Formula, Symmetry, System, Theory, Average displacement of first-nearest-neighbor atoms away from the defect site [Å], Largest host-atom relaxation distance [Å]
InAl3P3As, No. 5, "neutral Al monovacancy (next to 1 As and 3 P), 48 atoms/cell", r2SCAN, -0.486, 1.952
nickel gallium phosphide (Ni7GaP2), No. 139, "neutral Ni monovacancy (10-fold site), 50 atoms/cell", r2SCAN, -0.009, 0.056